Simulation summary

formula  symmetry  system  functional  result
CuAgSb (100) surface  I4/mmm  4.2 Å film  DFT-r2SCAN  work function 4.15 eV
Sc2IrPt  P4/mmm  (110) surface, 4.5 Å film  DFT-r2SCAN  mean distance to the nearest neighbour 2.657 Å; distance between the film's outermost nuclei 2.340 Å; shortest distance between two atoms 2.638 Å